DFT results

Mo2Cu3Ni3 [P-6m2], +2.4% shear strain between [0001] and [11-20] by PBEsol => density of states N(E) averaged over approximately E<sub>F</sub> ± 0.2 eV 1.299 states/eV per atom, energy relative to the unstrained structure 1.641 meV per atom, shear stress 1.801 GPa
Zr5Au4Co [P4/mmm], on the lattice of Zr5Rh4Co by r2SCAN => density of states N(E) averaged over approximately E<sub>F</sub> ± 0.2 eV 0.959 states/eV per atom
YScAu<sub>2</sub>Cd<sub>2</sub> [P4/mmm], +3% biaxial strain in the (110) plane by HSE06 => density of states N(E) averaged over approximately E<sub>F</sub> ± 0.2 eV 0.324 states/eV per atom
BaLa<sub>2</sub>N<sub>2</sub> [I4/mmm], on the lattice of BaY2N2 by vdW-DF2 => density of states N(E) averaged over approximately E<sub>F</sub> ± 0.2 eV 0.406 states/eV per atom
VNi7 [Fm-3m] by r2SCAN (remark: doubtful) => density of states N(E) averaged over approximately E<sub>F</sub> ± 0.2 eV 0.923 states/eV per atom, spin polarisation of the electronic states near the Fermi level -76.25 %, largest local magnetic moment (spin contribution) 0.995 μ_B
Sc<sub>5</sub>SnS<sub>4</sub> [I4/m], on the lattice of Sc5SnSe4 by PBEsol => density of states N(E) averaged over approximately E<sub>F</sub> ± 0.2 eV 0.516 states/eV per atom
TiPt2Al4 [R-3m], +0.75% biaxial strain in the (11-20) plane by r2SCAN => density of states N(E) averaged over approximately E<sub>F</sub> ± 0.2 eV 0.462 states/eV per atom, spin polarisation of the electronic states near the Fermi level 59.03 %, largest local magnetic moment (spin contribution) 0.732 μ_B, energy relative to the unstrained structure 0.872 meV per atom, mean biaxial stress (tension positive) 1.688 GPa
Ti<sub>5</sub>Mo [P6/mmm] by HSE06 => density of states N(E) averaged over approximately E<sub>F</sub> ± 0.2 eV 0.586 states/eV per atom